- amorphous InGaZnO4 (cooled at 3 K/ps), O atom (neighbours Ga at 1.81 Å (which has 4 O), Ga at 1.94 Å (5 O), In at 2.29 Å (6 O), In at 2.29 Å (6 O)), defect-free, quenched sample 8, 1 eV broadening, energy scale calibrated to ZnO's measured peak: r2SCAN with half a core hole (remark: not checked against measurements; a learned potential made the glass) peak cross-section of the O K-edge absorption (1st of 2 peaks) 0.80 Mb, peak cross-section of the O K-edge absorption (2nd of 2 peaks) 1.12 Mb
- amorphous In-Ga oxide (In:Ga = 1:1), O atom (neighbours Ga at 2.00 Å (which has 5 O), In at 2.09 Å (5 O), In at 2.13 Å (6 O)), defect-free, quenched sample 7, 1 eV broadening, energy scale calibrated to ZnO's measured peak: r2SCAN with a full core hole (remark: not checked against measurements; a learned potential made the glass) peak cross-section of the O K-edge absorption (1st of 2 peaks) 1.01 Mb, peak cross-section of the O K-edge absorption (2nd of 2 peaks) 0.75 Mb
- amorphous In-Ga-Zn-O (In:Ga:Zn = 3:1:1), O atom (neighbours Zn at 1.99 Å (which has 4 O), In at 2.15 Å (5 O), In at 2.15 Å (5 O), In at 2.17 Å (6 O); 2.56 Å from the defect) at an O vacancy (charge 0; the missing O was bonded to 4 In; nearest metals In at 1.8 Å, In at 2.1 Å, In at 2.4 Å, In at 2.6 Å and In at 3.8 Å), broadening width 1 eV, energies corrected to reproduce the experimental peak in ZnO: LAK with a full core hole on r2SCAN geometries (remark: not checked against measurements; a learned potential made the glass) peak cross-section of the O K-edge absorption (1st of 2 peaks) 0.68 Mb, peak cross-section of the O K-edge absorption (2nd of 2 peaks) 0.97 Mb
- amorphous In-Zn oxide (In:Zn = 1:1), O atom (neighbours Zn at 1.93 Å (which has 4 O), In at 2.03 Å (4 O), Zn at 2.05 Å (5 O), Zn at 2.08 Å (4 O); 2.42 Å from the defect) at an O vacancy (charge +2; the missing O was bonded to 2 In and 2 Zn; nearest metals In at 2.4 Å, In at 2.7 Å, Zn at 2.7 Å, Zn at 2.7 Å and Zn at 2.7 Å), 1 eV broadening, energy scale calibrated to ZnO's measured peak: r2SCAN with a full core hole (remark: not checked against measurements; a learned potential made the glass) peak cross-section of the O K-edge absorption (1st of 2 peaks) 1.05 Mb, peak cross-section of the O K-edge absorption (2nd of 2 peaks) 0.57 Mb
- amorphous Ga-Zn oxide (Ga:Zn = 2:1), O atom (neighbours Ga at 1.82 Å (which has 4 O), Zn at 1.93 Å (4 O), Zn at 1.94 Å (4 O)), defect-free, quenched sample 2, 1 eV broadening, energy scale calibrated to ZnO's measured peak: LAK with a full core hole on r2SCAN geometries (remark: not checked against measurements; a learned potential made the glass) peak cross-section of the O K-edge absorption (1st of 2 peaks) 1.21 Mb, peak cross-section of the O K-edge absorption (2nd of 2 peaks) 0.40 Mb
- amorphous In-Ga-Zn oxide (In:Ga:Zn = 10:1:1), O atom (of a hydroxyl; neighbours Ga at 1.86 Å (which has 5 O), In at 2.24 Å (6 O); H at 0.996 Å; 1.0 Å from the defect) at interstitial H (charge +1; as a hydroxyl; nearest metals Ga at 2.4 Å, In at 2.6 Å, In at 2.8 Å, In at 2.9 Å and Zn at 3.2 Å), 1 eV broadening, energy scale calibrated to ZnO's measured peak: LAK with a full core hole on r2SCAN geometries (remark: not checked against measurements; a learned potential made the glass; includes a lasting rearrangement of the glass) peak cross-section of the O K-edge absorption (1st of 3 peaks) 0.97 Mb, peak cross-section of the O K-edge absorption (2nd of 3 peaks) 1.60 Mb, peak cross-section of the O K-edge absorption (3rd of 3 peaks) 0.35 Mb
- amorphous ternary oxide containing gallium and zinc in a mole ratio of 1 to 5, O atom (neighbours Ga at 1.85 Å (which has 4 O), Zn at 1.98 Å (4 O), Zn at 1.98 Å (4 O), Zn at 2.33 Å (5 O)), melt-quench model no. 7, without defects, 1 eV smearing, energy calibration from the experimental ZnO peak position: r2SCAN with a full core hole (remark: not checked against measurements; a learned potential made the glass) peak cross-section of the O K-edge absorption (1st of 2 peaks) 1.13 Mb, peak cross-section of the O K-edge absorption (2nd of 2 peaks) 0.39 Mb
- amorphous In-Ga oxide (In:Ga = 2:1), O atom (neighbours Ga at 1.95 Å (which has 6 O), Ga at 1.96 Å (5 O), In at 2.14 Å (6 O), Ga at 2.27 Å (5 O)), defect-free, quenched sample 2, 1 eV broadening, energy scale calibrated to ZnO's measured peak: LAK with a full core hole on r2SCAN geometries (remark: not checked against measurements; a learned potential made the glass) peak cross-section of the O K-edge absorption (1st of 2 peaks) 0.96 Mb, peak cross-section of the O K-edge absorption (2nd of 2 peaks) 0.88 Mb
- amorphous In-Ga-Zn-O (In:Ga:Zn = 1:1:2), O atom (neighbours Ga at 1.84 Å (which has 4 O), Ga at 1.88 Å (4 O), Zn at 2.06 Å (4 O), Zn at 2.44 Å (4 O)), melt-quench model no. 5, without defects, 1 eV smearing, energy calibration from the experimental ZnO peak position: LAK with a full core hole on r2SCAN geometries (remark: not checked against measurements; a learned potential made the glass) peak cross-section of the O K-edge absorption (the only peak) 1.62 Mb
- amorphous ternary oxide containing indium and zinc in a mole ratio of 1 to 2, O atom (of a hydroxyl; neighbours Zn at 2.00 Å (which has 4 O), In at 2.17 Å (6 O), In at 2.24 Å (6 O); H at 1.020 Å; 1.02 Å from the defect) at interstitial H (charge +1; as a hydroxyl; nearest metals Zn at 2.3 Å, Zn at 2.4 Å, In at 2.4 Å, Zn at 2.4 Å and In at 2.8 Å), broadening width 1 eV, energies corrected to reproduce the experimental peak in ZnO: LAK with a full core hole on r2SCAN geometries (remark: not checked against measurements; a learned potential made the glass) peak cross-section of the O K-edge absorption (1st of 2 peaks) 0.76 Mb, peak cross-section of the O K-edge absorption (2nd of 2 peaks) 1.61 Mb
- amorphous In-Ga-Zn-O (In:Ga:Zn = 3:2:1), O atom (neighbours Ga at 1.82 Å (which has 4 O), In at 2.13 Å (6 O), In at 2.19 Å (6 O); 3.36 Å from the defect) at an O vacancy (charge +2; the missing O was bonded to 1 In and 2 Ga; nearest metals In at 2.3 Å, Ga at 2.3 Å, Ga at 2.4 Å, In at 2.9 Å and In at 3.4 Å), broadening width 1 eV, energies corrected to reproduce the experimental peak in ZnO: r2SCAN with half a core hole (remark: not checked against measurements; a learned potential made the glass; includes a lasting rearrangement of the glass) peak cross-section of the O K-edge absorption (1st of 5 peaks) 1.06 Mb, peak cross-section of the O K-edge absorption (2nd of 5 peaks) 1.10 Mb, peak cross-section of the O K-edge absorption (3rd of 5 peaks) 1.08 Mb, peak cross-section of the O K-edge absorption (4th of 5 peaks) 0.56 Mb, peak cross-section of the O K-edge absorption (5th of 5 peaks) 0.42 Mb
- amorphous ternary oxide containing indium and zinc in a mole ratio of 1 to 5, O atom (neighbours Zn at 1.96 Å (which has 4 O), Zn at 1.97 Å (4 O), Zn at 2.09 Å (5 O), In at 2.10 Å (5 O)), melt-quench model no. 4, without defects, 1 eV smearing, energy calibration from the experimental ZnO peak position: r2SCAN with half a core hole (remark: not checked against measurements; a learned potential made the glass) peak cross-section of the O K-edge absorption (1st of 4 peaks) 1.11 Mb, peak cross-section of the O K-edge absorption (2nd of 4 peaks) 0.73 Mb, peak cross-section of the O K-edge absorption (3rd of 4 peaks) 0.86 Mb, peak cross-section of the O K-edge absorption (4th of 4 peaks) 0.52 Mb